Calculated properties

GGA-PBE gives trigonal HgZnS2 in No. 156 a lowest zone-center optical phonon frequency (negative if imaginary) of 40.06 cm-1.
MACE-MPA-0+D3(BJ) (machine-learned potential) gives gamma-gallium selenide (+1.5% biaxial strain in the (0001) plane) a lowest zone-center optical phonon frequency (negative if imaginary) of 57.27 cm-1.
vdW-DF predicts that Hg2SSe in P3m1 (+2% uniaxial strain along [0001], other dimensions held) has a lowest zone-center optical phonon frequency (negative if imaginary) of 23.05 cm-1.
PET-OMat-S (machine-learned potential) gives monoclinic CdZnW2O8 in No. 3 a lowest zone-center optical phonon frequency (negative if imaginary) of 81.35 cm-1.
r²SCAN predicts that TaNbCN in P3m1 has a lowest zone-center optical phonon frequency (negative if imaginary) of 102.6 cm-1.
GGA-PBE gives orthorhombic WMo in No. 65 a lowest zone-center optical phonon frequency (negative if imaginary) of 138.3 cm-1.
PET-OMat-S (machine-learned potential) gives orthorhombic Ti3MoSi4 in No. 47 a lowest zone-center optical phonon frequency (negative if imaginary) of -44.67 cm-1.
rigid-ion Morse (force field) gives orthorhombic titanium orthosilicate (TiSiO4) in No. 65 (-2.25% biaxial strain in the (010) plane, other dimensions held) a lowest zone-center optical phonon frequency (negative if imaginary) of 158.7 cm-1.
GGA-PBEsol predicts that B4 magnesium oxide (+1.5% shear strain between [11-20] and [1-100]) has a lowest zone-center optical phonon frequency (negative if imaginary) of 189.8 cm-1, an average high-frequency dielectric constant of 3.011 and a polarization-averaged long-wavelength refractive index of 1.735. Experimentally, unstrained MgO (periclase, Fm-3m) has a refractive index of 1.74 (visible light). Experimentally, unstrained MgO (phase not stated) has an electronic permittivity of 2.95 (square of refractive index, labelled sodium D line).
PET-MAD-S 1.6 (machine-learned potential) gives trigonal In2AlN2As in No. 156 a lowest zone-center optical phonon frequency (negative if imaginary) of 25.61 cm-1.
GGA-PBEsol gives β-tin silicon (-1.2% uniaxial strain along [110]) a lowest zone-center optical phonon frequency (negative if imaginary) of 132.1 cm-1.
GFN1-xTB (tight binding) predicts that Ge3Si in C2/m (+0.8% biaxial strain in the (100) plane) has a lowest zone-center optical phonon frequency (negative if imaginary) of 70.23 cm-1.